* Mg2SnO4 (C2/m, No. 12), +1.5% [100] uniaxial strain: GGA-PBEsol me* 0.29 m_e
* Al5S6 (C2/m, No. 12): PET-OMat-S (machine-learned potential) modulus of rigidity (Hill average) 39.33 GPa, isotropic Young's modulus in the Voigt–Reuss–Hill (VRH) scheme 98.28 GPa, polycrystalline Poisson's ratio ν (Hill average) 0.250, speed of sound (longitudinal, polycrystalline) 6.515 km s⁻¹, aggregate shear-wave velocity VS 3.764 km s⁻¹, Debye temperature from elastic wave velocities 476.5 K
* ZrCo3Ge2Si2 (Pm, No. 6): GGA-PBEsol DOS near EF (about ±0.2 eV) 0.687 states/eV per atom
* AgHF2 (P63/mmc, No. 194), +1.6% (0001) biaxial strain: HSE relative change in the (0001) interplanar spacing -1.858 %
* LiTiPb2O6 (R3, No. 146), -3% [1-100] uniaxial strain: r²SCAN atomic volume 12.5 Å3/atom
* CrAlF6 (P4/mmm), spins 120° spiral: HSE maximum local spin moment 2.377 Bohr magnetons, energy relative to the ferromagnetically initialized state -18.39 meV per Cr atom
* Tl2LiMnH6 (P-3m1, No. 164): MS-B86bl maximum local spin moment 2.025 Bohr magnetons
* CaLa2RhO6 (R-3, No. 148): GGA-PBEsol calculated bandgap energy 0.00 eV
* CdZnO2 (P3m1), -0.5% uniaxial strain along [1-100]: r²SCAN strain-induced change in total energy 0.088 meV atom⁻¹, applied uniaxial stress (σ > 0 for tension) -0.382 GPa
* Fe2Au5Si (Pbam, No. 55): r²SCAN (remark: not the ground state) E_f 0.16 eV per atom
* FeTi2Si2 (P4/mbm, No. 127), +1% (100) biaxial strain: PBEsol+DMFT largest long-lived d-shell local moment in the paramagnetic state 0.699 Bohr magnetons, maximum short-time (τ = 0) d-shell moment 1.813 Bohr magnetons, mass enhancement factor 1.834
* C8H26Al2N4 (P-1, No. 2), -1% (001) biaxial strain: r²SCAN+D3(BJ)-ATM hole eff. mass (directional harmonic avg.) 2.940 m_e, strain-induced change in total energy 0.098 meV atom⁻¹, ⟨σ∥⟩ (tension positive) -0.210 GPa
* CuInHf2O6 (R3, No. 146): sX-LDA calculated minimum direct energy gap 3.708 eV
* Ti3W3Al2C4 (P3m1, No. 156): LAK DOS near EF (about ±0.4 eV) 0.367 states/eV per atom
* As2SeSBr2 (Pm, No. 6): HSE06+D3 calculated minimum direct energy gap 1.773 eV
* TaMo2W3Al2 (C2, No. 5), -0.5% (001) biaxial strain: r²SCAN d_max from Mo to its first coordination shell 3.079 angstrom, relative change in the (001) interplanar spacing 0.277 %
* VPt3Se6Te2 (P3m1, No. 156), +1% [11-20] uniaxial strain: SCAN+rVV10 (remark: doubtful: the cells may differ in a second way, such as a distortion that only some of them made, so their differences needn't come from the stated change) DOS near EF (about ±0.4 eV) 0.320 states/eV per atom
* TiIrCuAl5 (P3m1, No. 156), +1% (0001) biaxial strain: LDA DOS near EF (about ±0.2 eV) 0.464 states/eV per atom
* Ti2Zr2O (P4/mmm, No. 123): BEEF-vdW E_f -1.07 eV per atom
* LuNiSi (I41md, No. 109), with the lattice vectors of CeNiSi: GGA-PBEsol mean NN distance 2.538 angstrom, ⟨dNN⟩ (Lu site, 12-fold coordination) 3.036 angstrom
* Hf4Zr2FeAs2 (Amm2, No. 38), -2% [010] uniaxial strain: r²SCAN atomic volume 18.7 Å3/atom
* Ir2AgRu4 (Imm2, No. 44): PET-OMAD-S (machine-learned potential) atomic volume 14.0 Å3/atom
* Co4PdSi5 (P4/m, No. 83): HISS net magnetization 0.29 μB/atom
* Mg2TiNbIr2Zn2 (P-4m2, No. 115): rev-vdW-DF2 E_f -0.40 eV per atom